First-principles data

At the r2SCAN level, ScCoAl2 (space group Fm-3m) shows a maximum atomic magnetic moment μ_max of 0.96 μ_B, a magnetization of 0.00 T, an unsigned degree of spin polarisation at E_F of 0.0 % and an energy advantage of parallel spin alignment over the best alternative arrangement of -26.8 meV per magnetic atom.
At the r²SCAN+U level, rhombohedral F₃Fe (space group R3̄c) shows a maximum atomic magnetic moment μ_max of 4.08 μ_B, a magnetization of 0.00 T and an energy advantage of parallel spin alignment over the best alternative arrangement of -135 meV per magnetic atom. Measurements on it find an ordered moment of 4.45 μB (rhombohedral, for Fe, neutron diffraction) and a saturation magnetisation of 0.004 T (300 K, weak ferromagnetic moment).
According to r2SCAN, Li4P (space group I41/amd) has a maximum atomic magnetic moment μ_max of 0.08 μ_B, a magnetization of 0.10 T, an unsigned degree of spin polarisation at E_F of 18 % and an energy advantage of parallel spin alignment over the best alternative arrangement of 38 meV per magnetic atom.
According to r2SCAN, CrFeTi₂ (space group Fm3̄m) (remark: the magnetic order is undecided) has a maximum atomic magnetic moment μ_max of 2.15 μ_B, a magnetization of 0.39 T, an unsigned degree of spin polarisation at E_F of 73 % and an energy advantage of parallel spin alignment over the best alternative arrangement of 41 meV per magnetic atom.